With r2SCAN+rVV10, we obtain for SnAs3 (R-3m) an average volume per atom of 23.8 A^3/atom.
With HSE06 hybrid DFT, we obtain for NaTeO3 (P21/c) a calculated band gap of 1.59 eV.
Calculations on Na2CuCr2O8 (P-1) with r2SCAN+U+rVV10 yield a highest magnetic moment on any atom of 0.67 Bohr magnetons, a net magnetization of 0.00 T and an energy advantage of parallel spin alignment over the best alternative arrangement of -11 meV per magnetic atom.
Calculations on a (22-1) slab of triclinic PbBiGaHf2Ti3O16 (P-1) with band alignment in G0W0 (on r2SCAN's bands) yield an ionization energy (G0W0) of 8.54 eV and an E_vac − E_CBM (G0W0, most stable face) of 5.33 eV.